Simulation summary

DFT-r2SCAN run on La2Rh4PtGe3 [P-4m2] finished: number of electrons in occupied 5d states per Pt atom = 9.0, platinum 5d band centre (filled states only, Fermi level at zero) = -3.30 eV, number of electrons in occupied 4s states per Ge atom = 1.4, germanium 4s band centre (filled states only, Fermi level at zero) = -9.23 eV, number of electrons in occupied 4p states per Ge atom = 2.7, germanium 4p band centre (filled states only, Fermi level at zero) = -3.58 eV
DFT-r2SCAN run on Cr3GeN [P-421m] finished: number of electrons in occupied 2p states per N atom = 4.3, nitrogen 2p band centre (filled states only, Fermi level at zero) = -5.69 eV
DFT-r2SCAN run on La5YGa6 [Cmmm] finished: number of electrons in occupied 4s states per Ga atom = 1.2, gallium 4s band centre (filled states only, Fermi level at zero) = -5.95 eV, number of electrons in occupied 4p states per Ga atom = 1.9, gallium 4p band centre (filled states only, Fermi level at zero) = -1.54 eV
DFT-r2SCAN run on Ba2AgAu4Si3 [P-4m2] finished: number of electrons in occupied 5p states per Ba atom = 6.0, barium 5p band centre (filled states only, Fermi level at zero) = -13.33 eV, number of electrons in occupied 4d states per Ag atom = 9.9, silver 4d band centre (filled states only, Fermi level at zero) = -4.80 eV, number of electrons in occupied 5d states per Au atom = 9.6, gold 5d band centre (filled states only, Fermi level at zero) = -5.01 eV
DFT-r2SCAN run on MoCrIr2 [Pmm2] finished: number of electrons in occupied 4d states per Mo atom = 5.2, molybdenum 4d band centre (filled states only, Fermi level at zero) = -3.11 eV, number of electrons in occupied 3d states per Cr atom = 5.0, chromium 3d band centre (filled states only, Fermi level at zero) = -2.32 eV, number of electrons in occupied 5d states per Ir atom = 7.9, iridium 5d band centre (filled states only, Fermi level at zero) = -3.55 eV
DFT-r2SCAN run on SrCu2As2 [P4/nmm] finished: number of electrons in occupied 3d states per Cu atom = 9.7, copper 3d band centre (filled states only, Fermi level at zero) = -3.11 eV, number of electrons in occupied 4s states per As atom = 1.8, arsenic 4s band centre (filled states only, Fermi level at zero) = -11.13 eV, number of electrons in occupied 4p states per As atom = 4.2, arsenic 4p band centre (filled states only, Fermi level at zero) = -3.36 eV
r2SCAN+rVV10 run on Cs2K3AuP2 [P63/mmc] finished: number of electrons in occupied 5p states per Cs atom = 5.9, Cs 5p-band center vs. VBM (occupied states) = -10.06 eV, number of electrons in occupied 3p states per K atom = 6.0, K 3p-band center vs. VBM (occupied states) = -15.25 eV, number of electrons in occupied 5d states per Au atom = 9.7, Au 5d-band center vs. VBM (occupied states) = -4.21 eV
DFT-r2SCAN run on PdPtAg4 [Pmmm] finished: number of electrons in occupied 4d states per Pd atom = 9.5, palladium 4d band centre (filled states only, Fermi level at zero) = -2.04 eV, number of electrons in occupied 5d states per Pt atom = 9.3, platinum 5d band centre (filled states only, Fermi level at zero) = -2.25 eV, number of electrons in occupied 4d states per Ag atom = 9.9, silver 4d band centre (filled states only, Fermi level at zero) = -4.51 eV
DFT-r2SCAN run on La2Rh3IrGe4 [P-4m2] finished: number of electrons in occupied 5d states per La atom = 2.1, lanthanum 5d band centre (filled states only, Fermi level at zero) = -2.76 eV, number of electrons in occupied 4f states per La atom = 0.2, lanthanum 4f band centre (filled states only, Fermi level at zero) = -1.90 eV, number of electrons in occupied 4d states per Rh atom = 8.4, rhodium 4d band centre (filled states only, Fermi level at zero) = -2.74 eV
DFT-r2SCAN run on Sc3GaO [P63/mmc] finished: number of electrons in occupied 3d states per Sc atom = 1.8, scandium 3d band centre (filled states only, Fermi level at zero) = -2.22 eV, number of electrons in occupied 4s states per Ga atom = 1.2, gallium 4s band centre (filled states only, Fermi level at zero) = -6.68 eV, number of electrons in occupied 4p states per Ga atom = 2.9, gallium 4p band centre (filled states only, Fermi level at zero) = -2.21 eV
r2SCAN+U+rVV10 run on Co(SO4)2 [C2/m] finished: number of electrons in occupied 3d states per Co atom = 7.0, Co 3d-band center vs. VBM (occupied states) = -3.43 eV, number of electrons in occupied 3p states per S atom = 1.2, S 3p-band center vs. VBM (occupied states) = -6.00 eV, number of electrons in occupied 2p states per O atom = 4.7, O 2p-band center vs. VBM (occupied states) = -2.97 eV
DFT-r2SCAN run on Cu3Ga [P63/mmc] finished: number of electrons in occupied 3d states per Cu atom = 9.7, copper 3d band centre (filled states only, Fermi level at zero) = -3.40 eV, number of electrons in occupied 4s states per Ga atom = 1.4, gallium 4s band centre (filled states only, Fermi level at zero) = -7.20 eV, number of electrons in occupied 4p states per Ga atom = 2.8, gallium 4p band centre (filled states only, Fermi level at zero) = -4.02 eV
r2SCAN+rVV10 run on ordered W0.75Mo0.25Se0.5S1.5 [P-6m2] finished: number of electrons in occupied 5d states per W atom = 4.9, W 5d-band center vs. VBM (occupied states) = -3.66 eV, number of electrons in occupied 4d states per Mo atom = 5.1, Mo 4d-band center vs. VBM (occupied states) = -3.85 eV, number of electrons in occupied 4p states per Se atom = 4.2, Se 4p-band center vs. VBM (occupied states) = -3.55 eV
r2SCAN+rVV10 run on Sr6Bi2SbI3 [C2/m] finished: number of electrons in occupied 6s states per Bi atom = 1.8, Bi 6s-band center vs. VBM (occupied states) = -9.38 eV, number of electrons in occupied 6p states per Bi atom = 5.0, Bi 6p-band center vs. VBM (occupied states) = -0.73 eV, number of electrons in occupied 5s states per Sb atom = 1.8, Sb 5s-band center vs. VBM (occupied states) = -7.85 eV
r2SCAN+U run on GaCrF6 [R-3] finished: number of electrons in occupied 2p states per F atom = 5.6, F 2p-band center vs. VBM (occupied states) = -3.58 eV
DFT-r2SCAN run on TiPdP [Pnma] finished: number of electrons in occupied 3d states per Ti atom = 3.0, titanium 3d band centre (filled states only, Fermi level at zero) = -2.39 eV, number of electrons in occupied 4d states per Pd atom = 9.1, palladium 4d band centre (filled states only, Fermi level at zero) = -4.53 eV, number of electrons in occupied 3p states per P atom = 3.9, phosphorus 3p band centre (filled states only, Fermi level at zero) = -5.10 eV
r2SCAN+rVV10 run on CsCrP2Se4S3 [C2] finished: number of electrons in occupied 5p states per Cs atom = 6.0, Cs 5p-band center vs. VBM (occupied states) = -7.69 eV, number of electrons in occupied 3d states per Cr atom = 4.7, Cr 3d-band center vs. VBM (occupied states) = -1.76 eV, number of electrons in occupied 3p states per P atom = 2.9, number of electrons in occupied 4p states per Se atom = 4.5
DFT-r2SCAN run on Cu3Ga7Se12 [Cm] finished: number of electrons in occupied 3d states per Cu atom = 9.8, copper 3d band centre (filled states only, Fermi level at zero) = -2.37 eV, number of electrons in occupied 4s states per Ga atom = 1.1, gallium 4s band centre (filled states only, Fermi level at zero) = -8.48 eV, number of electrons in occupied 4p states per Ga atom = 1.7, number of electrons in occupied 4p states per Se atom = 4.5
r2SCAN+U run on perovskite praseodymium orthochromite finished: number of electrons in occupied 5d states per Pr atom = 1.2, Pr 5d-band center vs. VBM (occupied states) = -3.63 eV, number of electrons in occupied 3d states per Cr atom = 4.1, Cr 3d-band center vs. VBM (occupied states) = -2.32 eV, number of electrons in occupied 2p states per O atom = 5.0, O 2p-band center vs. VBM (occupied states) = -3.21 eV
r2SCAN+rVV10 run on Y5TeSe5 [C2/m] finished: number of electrons in occupied 4d states per Y atom = 2.1, number of electrons in occupied 5s states per Te atom = 1.6, tellurium 5s band centre (filled states only, Fermi level at zero) = -13.19 eV, number of electrons in occupied 5p states per Te atom = 4.4, tellurium 5p band centre (filled states only, Fermi level at zero) = -4.87 eV, number of electrons in occupied 4p states per Se atom = 4.7
DFT-r2SCAN run on CsKTeO3 [P-3m1] finished: number of electrons in occupied 5p states per Cs atom = 5.9, Cs 5p-band center vs. VBM (occupied states) = -6.74 eV, number of electrons in occupied 3p states per K atom = 6.0, K 3p-band center vs. VBM (occupied states) = -11.61 eV, number of electrons in occupied 5s states per Te atom = 1.2, Te 5s-band center vs. VBM (occupied states) = -7.92 eV
DFT-r2SCAN run on Pd3PtAg2 [P21/m] finished: number of electrons in occupied 4d states per Pd atom = 9.3, palladium 4d band centre (filled states only, Fermi level at zero) = -2.25 eV, number of electrons in occupied 5d states per Pt atom = 9.1, platinum 5d band centre (filled states only, Fermi level at zero) = -2.58 eV, number of electrons in occupied 4d states per Ag atom = 9.8, silver 4d band centre (filled states only, Fermi level at zero) = -4.26 eV
DFT-r2SCAN run on Y4O4Se3 [Amm2] finished: number of electrons in occupied 4d states per Y atom = 1.3, Y 4d-band center vs. VBM (occupied states) = -3.84 eV, number of electrons in occupied 2p states per O atom = 4.9, O 2p-band center vs. VBM (occupied states) = -3.69 eV, number of electrons in occupied 4p states per Se atom = 4.5, Se 4p-band center vs. VBM (occupied states) = -2.61 eV
DFT-r2SCAN run on Ca2Co2Sn2C [C2/m] finished: number of electrons in occupied 3d states per Co atom = 7.9, cobalt 3d band centre (filled states only, Fermi level at zero) = -2.14 eV, number of electrons in occupied 5s states per Sn atom = 1.6, tin 5s band centre (filled states only, Fermi level at zero) = -7.69 eV, number of electrons in occupied 5p states per Sn atom = 3.3, tin 5p band centre (filled states only, Fermi level at zero) = -2.61 eV
DFT-r2SCAN run on BaSnGe3O9 [P-6c2] finished: number of electrons in occupied 5p states per Ba atom = 5.9, Ba 5p-band center vs. VBM (occupied states) = -10.18 eV, number of electrons in occupied 5s states per Sn atom = 0.6, Sn 5s-band center vs. VBM (occupied states) = -6.37 eV, number of electrons in occupied 5p states per Sn atom = 0.9, Sn 5p-band center vs. VBM (occupied states) = -3.67 eV
r2SCAN+rVV10 run on Tl3I2Cl [C2/c] finished: number of electrons in occupied 6s states per Tl atom = 1.9, Tl 6s-band center vs. VBM (occupied states) = -4.05 eV, number of electrons in occupied 6p states per Tl atom = 0.9, number of electrons in occupied 5p states per I atom = 5.2, I 5p-band center vs. VBM (occupied states) = -1.58 eV, number of electrons in occupied 3p states per Cl atom = 5.4
DFT-r2SCAN run on Pd2SbTe3 [P-3m1] finished: number of electrons in occupied 4d states per Pd atom = 9.2, palladium 4d band centre (filled states only, Fermi level at zero) = -3.66 eV, number of electrons in occupied 5s states per Sb atom = 1.8, antimony 5s band centre (filled states only, Fermi level at zero) = -9.02 eV, number of electrons in occupied 5p states per Sb atom = 3.1, antimony 5p band centre (filled states only, Fermi level at zero) = -2.97 eV
DFT-r2SCAN run on MgSiAsP [Cc] finished: number of electrons in occupied 3p states per Si atom = 2.4, number of electrons in occupied 4s states per As atom = 1.6, As 4s-band center vs. VBM (occupied states) = -10.38 eV, number of electrons in occupied 4p states per As atom = 4.1, As 4p-band center vs. VBM (occupied states) = -2.19 eV, number of electrons in occupied 3p states per P atom = 4.2
DFT-r2SCAN run on YNiSn2 [Immm] finished: number of electrons in occupied 4d states per Y atom = 2.2, yttrium 4d band centre (filled states only, Fermi level at zero) = -2.51 eV, number of electrons in occupied 3d states per Ni atom = 8.9, nickel 3d band centre (filled states only, Fermi level at zero) = -2.12 eV, number of electrons in occupied 5s states per Sn atom = 1.4, tin 5s band centre (filled states only, Fermi level at zero) = -7.87 eV
DFT-r2SCAN run on Y3CSb [P4/mbm] finished: number of electrons in occupied 4d states per Y atom = 2.1, number of electrons in occupied 2p states per C atom = 3.4, carbon 2p band centre (filled states only, Fermi level at zero) = -2.58 eV, number of electrons in occupied 5s states per Sb atom = 1.5, antimony 5s band centre (filled states only, Fermi level at zero) = -10.24 eV, number of electrons in occupied 5p states per Sb atom = 3.8
DFT-r2SCAN run on Pd4Au3Pb [I4/mmm] finished: number of electrons in occupied 4d states per Pd atom = 9.4, palladium 4d band centre (filled states only, Fermi level at zero) = -2.56 eV, number of electrons in occupied 5d states per Au atom = 9.7, gold 5d band centre (filled states only, Fermi level at zero) = -4.19 eV, number of electrons in occupied 6s states per Pb atom = 1.6, lead 6s band centre (filled states only, Fermi level at zero) = -9.21 eV
DFT-r2SCAN run on PuBe13 [Fm-3c] finished: number of electrons in occupied 6d states per Pu atom = 2.5, plutonium 6d band centre (filled states only, Fermi level at zero) = -2.93 eV, number of electrons in occupied 5f states per Pu atom = 5.1, plutonium 5f band centre (filled states only, Fermi level at zero) = -1.06 eV